formula, space group, case, functional, remark, result, lab value
MoMnGaC, P63mc, -, HSE06, -, highest spin magnetic moment among all atomic sites 3.191 μB, -
RbErO2, R-3m, "(11-20) surface, 3.4 Å film", r2SCAN+SOC, -, highest spin magnetic moment among all atomic sites 2.849 μB, -
ordered In0.25Al0.75P0.75Sb0.25, R3m, "neutral vacant In site, 32 atoms/cell", r²SCAN, -, highest spin magnetic moment among all atomic sites 0.376 μB, -
CrSbS3 (chromium antimony trisulfide), Pnma, "(001)-oriented surface, 18.8 Å thick film", LDA, -, highest spin magnetic moment among all atomic sites 3.272 μB, -
zircon-type samarium chromate(V), -, -, r²SCAN, -, highest spin magnetic moment among all atomic sites 5.121 μB, -
CdCl6CsSc, P312, "neutral vacant Cl site, 27 atoms/cell", r²SCAN, doubtful: the cell's symmetry or starting geometry may have kept it from a lower structure, highest spin magnetic moment among all atomic sites 0.309 μB, -
CaNi2O5, Pmmn, "(100)-oriented surface, 3.6 Å thick film", r2SCAN+rVV10, -, highest spin magnetic moment among all atomic sites 0.690 μB, -
AgF2Ni, R-3m, "(11-20)-oriented surface, 7.3 Å thick film", AM05, -, highest spin magnetic moment among all atomic sites 1.617 μB, -
GdNaSe2, R-3m, "(11-20)-oriented surface, 6.2 Å thick film", GGA-PBEsol, -, highest spin magnetic moment among all atomic sites 6.932 μB, -
hexagonal gadolinium indate, -, -, r²SCAN, -, highest spin magnetic moment among all atomic sites 6.930 μB, -
Ba3IrO6, C2/m, -, GGA-PBEsol, -, highest spin magnetic moment among all atomic sites 1.489 μB, -
MnGa2O4 (manganese gallium oxide), C2/m, -, r2SCAN+rVV10, not the ground state, highest spin magnetic moment among all atomic sites 4.388 μB, "MnGa2O4 (spinel, Fd-3m): ordered moment = 3.6 μB (for Mn, Mn2+ on tetrahedral A sites, neutron diffraction)"
lithium niobate-type magnesium titanium trioxide, -, "Ti-site W, sublattice concentration 1/8", r²SCAN, doubtful: two programs disagree under PBEsol, highest spin magnetic moment among all atomic sites 1.217 μB, -
GdTe3 (gadolinium tritelluride), Cmcm, -, HSE03, -, highest spin magnetic moment among all atomic sites 7.097 μB, -
BaF6SnV, P1, -, r²SCAN, -, highest spin magnetic moment among all atomic sites 2.633 μB, -
Mn2Sb2O7 (manganese pyroantimonate), Fd-3m, -, r2SCAN+rVV10, not the ground state, highest spin magnetic moment among all atomic sites 4.466 μB, -
AlFe5V4, P4/mmm, "(101)-oriented surface, 11.1 Å thick film", r²SCAN, doubtful, highest spin magnetic moment among all atomic sites 2.972 μB; N(E) within ~0.2 eV of EF 0.767 states/eV per atom; DOS spin polarization near EF 1.06 %, -
Cs4RhO4, C2/m, -, GGA-PBEsol, -, highest spin magnetic moment among all atomic sites 1.527 μB; median optical transition energy 5.397 eV, -
BaSr3Cu2Si4O14, Cm, -, AM05+U, -, highest spin magnetic moment among all atomic sites 0.775 μB, -
RbCrSnSe4, Pm, -, r²SCAN, -, highest spin magnetic moment among all atomic sites 3.047 μB, -
H6K3Re, Fm-3m, -, LDA, -, highest spin magnetic moment among all atomic sites 0.692 μB, -
CrMnO8Sb2, Cmmm, -, TM, not the ground state, highest spin magnetic moment among all atomic sites 3.613 μB, -
H6NO4P, I-42d, "P-site Si, sublattice concentration 1/4", r²SCAN, doubtful: the cell's symmetry or starting geometry may have kept it from a lower structure, highest spin magnetic moment among all atomic sites 0.208 μB, -
VZn7, Fm-3m, "vanadium-site Cr, sublattice concentration 1/4", HSE06, -, highest spin magnetic moment among all atomic sites 3.593 μB, -
Cs3H5Pd, P4/mbm, "neutral vacant Cs site (10-fold site), 36 atoms/cell", mBEEF, -, highest spin magnetic moment among all atomic sites 0.080 μB, -
RuTi3Zn2, -, "(101) slab, thickness ≈ 9 Å, indexed as {310} in the underlying cubic cell, Zr substituted for the outermost Ti", WC, doubtful, highest spin magnetic moment among all atomic sites 0.708 μB, -
Sr2CoPtO6, I4/m, "(100) surface, 10.5 Å film", HSE06, -, highest spin magnetic moment among all atomic sites 2.543 μB, -
Rb2NiBi2, Cmcm, -, LDA, -, highest spin magnetic moment among all atomic sites 0.079 μB, -
BaMnO8S2, P321, -, rev-vdW-DF2+U, -, highest spin magnetic moment among all atomic sites 4.689 μB, -
Mn3Ir, Pm-3m, "(111) surface, 4.1 Å film", rev-vdW-DF2, "doubtful: the cells may be in different spin or electronic states, so their differences needn't come from the stated change", highest spin magnetic moment among all atomic sites 0.000 μB, -
ordered In0.25Al0.75P0.625As0.375, P3m1, "neutral antisite In on the P sublattice (site 5 of 5), 48 atoms/cell", MGGAC, -, highest spin magnetic moment among all atomic sites 0.427 μB, -
CrSCl (chromium thiochloride), Pmmn, -, HSE06, -, highest spin magnetic moment among all atomic sites 2.837 μB, -